{"compound": "Cl-substituted a-HfO2 that started with 6.7 OH per nm², with 1.7 Cl per nm² replacing OH", "system": "recoil ejection of Cl from the surface, Cl knocked outward at 0° to the surface normal, starting 2.32 Å below the highest atom, 2 Cl-Hf bonds to the substrate, 1.19 nm² supercell at 0 K", "method": "HSE06 on r²SCAN geometries", "remark": "not checked against measurements; a learned potential made the glass", "neutral Cl removal energy at frozen geometry [eV]": 5.65}